{"formula": "Ca2In2S5", "sg": "P-3m1", "xc": "r²SCAN+rVV10", "binding energy of a hydrogen-like donor [meV]": 34.7, "orbital radius of a hydrogen-like donor [Å]": 19.9, "static permittivity that screens a point charge": 10.6}
{"formula": "rhombohedral NbKO3 (10-11) surface", "sg": "#160", "xc": "r²SCAN+rVV10", "remark": "may be polar", "surface energy [J/m2]": 1.11}
{"formula": "V3SrO6 (110) surface", "sg": "#71", "xc": "r²SCAN", "remark": "on (110), next to O and V", "energy of H2's fragments side by side in r2SCAN [eV]": 0.57}
{"formula": "Li2C2H2N10·3H2O (100) surface", "sg": "#2", "xc": "band alignment in G0W0 (on r²SCAN's bands)", "ionisation energy by G0W0 [eV]": 7.29, "electron affinity by G0W0 at the most stable face [eV]": 0.22}
{"formula": "ZnNaAs", "sg": "#129", "xc": "r²SCAN+rVV10", "volume [Å³/atom]": 19.9}
{"formula": "Ho3Ge2Si3", "sg": "P-62c", "xc": "r²SCAN", "volume [Å³/atom]": 20.0}
{"formula": "SrCu4Zn8", "sg": "I4/mmm", "xc": "r²SCAN+rVV10", "elongation of the equilibrium shape": 1, "flatness of the equilibrium shape": 1.008, "share of the equilibrium shape on its main form of face [%]": 27, "mean surface energy of the equilibrium shape [J/m²]": 1.28, "formation energy of a 5 nm particle [eV per atom]": 0.007, "sphericity of the equilibrium shape": 0.97}
{"formula": "Cr4Al3ScMg4S16", "sg": "#10", "xc": "HSE06", "volume [Å³/atom]": 19.1}
{"formula": "MnPt5As", "sg": "P4/mmm", "xc": "r²SCAN", "bulk modulus [GPa]": 210}
{"formula": "MnNb3Se8", "sg": "P63/mmc", "xc": "r²SCAN+rVV10", "volume [Å³/atom]": 21.8}
{"formula": "V4SiC2", "sg": "#194", "xc": "r²SCAN", "shear modulus [GPa]": 124, "Young's modulus [GPa]": 314}
{"formula": "corundum-type Ga2O3", "xc": "r²SCAN", "density [g/cm³]": 6.46, "energy above competing phases [meV/atom]": 18, "cohesive energy [eV/atom]": 4.91, "experiment": "density = 6480 kg/m³, or 6.48 g/cm³ (α); Ga2O3 (β, monoclinic, C2/m): cohesive energy = 4.9031 eV per atom (0 K)"}
{"formula": "Re6WTi5", "sg": "#71", "xc": "r²SCAN", "formation energy [eV/atom]": -0.45}
{"formula": "SnZrI6", "sg": "#163", "xc": "r²SCAN+rVV10", "static permittivity that screens a point charge": 12.0}
{"formula": "Al7IrW12O48", "sg": "P1", "xc": "r²SCAN", "volume [Å³/atom]": 15.6}
{"formula": "HfNi2Rh", "sg": "P4/mmm", "xc": "PBEsol", "formation energy [eV/atom]": -0.61}
{"formula": "hcp Fe", "case": "O_i defect", "xc": "r²SCAN", "binding energy of one added O atom [eV]": 3.01, "volume that one added O atom takes up [Å³]": 9.1, "change of the cell's net moment with one O atom added [μB]": 0.75}
{"formula": "A15 PtNb3 (321) surface", "xc": "r²SCAN", "surface energy [J/m2]": 2.58}
{"formula": "CuMg4", "sg": "#12", "xc": "OFR2", "magnetic moment [μB/atom]": 0.00}
{"formula": "V3AlO9", "sg": "#15", "xc": "r²SCAN", "volume [Å³/atom]": 14.5}
{"formula": "Ga3AgP2Te2", "sg": "#115", "xc": "r²SCAN+rVV10", "volume [Å³/atom]": 24.7}
{"formula": "MnCrF5", "sg": "C2/c", "xc": "r²SCAN+U", "density [g/cm³]": 3.71, "energy above competing phases [meV/atom]": 15, "experiment": "MnCrF5 (orthorhombic): density = 3.73 g/cm³ (X-ray density)"}
{"formula": "BiCaLi", "sg": "#62", "xc": "r²SCAN+rVV10", "density [g/cm³]": 5.53, "energy above competing phases [meV/atom]": -85, "cohesive energy [eV/atom]": 3.10}
{"formula": "TaNiB2", "sg": "Pnma", "case": "(100) surface, no spin", "xc": "r²SCAN+rVV10", "surface energy [J/m2]": 3.56}
{"formula": "Zr3CuO", "sg": "Cmcm", "xc": "r²SCAN+rVV10", "density [g/cm³]": 7.20, "energy above competing phases [meV/atom]": 9, "cohesive energy [eV/atom]": 6.29, "states at Fermi level [per eV per atom]": 0.73}
{"formula": "Pt9TaHo2", "sg": "#123", "xc": "r²SCAN", "bulk modulus [GPa]": 217}
{"formula": "CsLiZn3O4", "sg": "Cm", "case": "(40-1) surface", "xc": "r²SCAN", "remark": "may be polar", "surface energy [J/m2]": 0.51}
{"formula": "CoMn15Ca8Sb16", "sg": "#8", "xc": "HSE06", "calculated band gap [eV]": 0.50}
{"formula": "Li8In3", "sg": "R-3m", "xc": "r²SCAN", "volume [Å³/atom]": 18.4}
{"formula": "RhIn24As7Se24", "sg": "#8", "xc": "r²SCAN+rVV10", "density [g/cm³]": 5.44, "energy above competing phases [meV/atom]": 77, "cohesive energy [eV/atom]": 3.31}
{"formula": "columbite-type Nb2MgO6", "case": "Mn_Mg defect", "xc": "r²SCAN, against HSE06's band edges", "defect's donor level, below the conduction-band bottom [eV]": 2.35, "defect's acceptor level, above the valence-band top [eV]": 4.62, "defect's deepest level, from the nearer band edge [eV]": 2.38}
{"formula": "ilmenite-type MgGeO3", "sg": "#148", "xc": "HSE06", "electronic permittivity": 3.29, "lowest optical vibration at Γ [cm⁻¹]": 205, "highest vibration at Γ, with the longitudinal shift [cm⁻¹]": 769}